Calculated properties

Calculations on the (111) surface plane of β-AlLuB4 with r2SCAN+rVV10 yield a surface energy of 2.45 J/m^2. With r2SCAN, we obtain for the (10-13) surface plane of Ti2Ni3Ge (titanium nickel germanide) (P63/mmc) a surface energy of 2.08 J/m^2. With r2SCAN, we obtain for the (20-21) surface plane of LaPt5 intermetallic (P6/mmm) a surface energy of 1.69 J/m^2. With r2SCAN, we obtain for the (310) surface of Y2Rh2In (P4/mbm) a surface energy of 1.27 J/m^2. With r2SCAN, we obtain for the (110) surface plane of Rh5Ga2As (rhodium gallium arsenide) (Pbam) a surface energy of 1.76 J/m^2. With r2SCAN, we obtain for the (001) surface plane of lanthanum oxytelluride (I4/mmm) (remark: may be polar) a surface energy of 1.62 J/m^2. Calculations on the (31-3) surface plane of Pd5Au7 intermetallic (C2/m) with RPBE yield a surface energy of 0.86 J/m^2. Calculations on the (100) surface of Mg3CdS4 (Pmn21) with r2SCAN yield a surface energy of 0.60 J/m^2. With r2SCAN, we obtain for the (041) surface of Mn2Pt5Zn (Pbam) a surface energy of 1.72 J/m^2. With r2SCAN+rVV10, we obtain for the (110) surface plane of chalcopyrite zinc germanium arsenide (I-42d) a surface energy of 0.85 J/m^2. With r2SCAN, we obtain for the (321) surface plane of Zr4CuGe (zirconium copper germanide) (I422) a surface energy of 1.92 J/m^2. With r2SCAN, we obtain for the (210) surface plane of YTaRu2 intermetallic (Fm-3m) a surface energy of 2.12 J/m^2. Calculations on the (110) surface plane of ordered ZnTe0.125Se0.875 (F-43m) with r2SCAN+rVV10 yield a surface energy of 0.52 J/m^2. With r2SCAN+rVV10, we obtain for the (201) surface plane of ScZr2Si2 (scandium zirconium silicide) (P4/mbm) a surface energy of 1.99 J/m^2. Calculations on the (21-31) surface plane of Ti2SnO6 (titanium tin oxide) (P-31m) with r2SCAN yield a surface energy of 1.13 J/m^2. Calculations on the (10-10) surface plane of NiAs-type SnIr with r2SCAN yield a surface energy of 1.32 J/m^2. With r2SCAN+rVV10, we obtain for the (01-12) surface of Bi2AsS (R-3m) a surface energy of 0.32 J/m^2. With r2SCAN, we obtain for the (51-1) surface plane of Mg4Cu8Ge4PTe15 (Cm) a surface energy of 0.40 J/m^2. With r2SCAN, we obtain for the (101) surface plane of baryte (barium sulfate) a surface energy of 0.53 J/m^2. Calculations on the (10-12) surface plane of ordered Cr2Ga0.5Al0.5C (P-6m2) with r2SCAN yield a surface energy of 1.95 J/m^2. With r2SCAN, we obtain for the (211) surface plane of Sc12Co6Te (scandium cobalt telluride) (Im-3) a surface energy of 1.34 J/m^2. With r2SCAN, we obtain for the (121) surface plane of BaNi2Al5 intermetallic (Immm) (no spin) a surface energy of 1.28 J/m^2. Calculations on the (10-1) surface plane of ordered Hf1.5Zr0.5N (Pm) with r2SCAN yield a surface energy of 2.33 J/m^2. Calculations on the (01-18) surface plane of Hf4PdC3 (hafnium palladium carbide) (R-3m) with r2SCAN yield a surface energy of 1.74 J/m^2.